r²SCAN run on monoclinic HfNbNiSi2 (C2/m, monoclinic) finished: volume = 14.8 Å³ per atom
optB88-vdW run on trigonal ordered Ta0.5Nb0.5N (P3m1, trigonal) finished: density of states within about 0.4 eV of the Fermi level = 0.200 states/eV per atom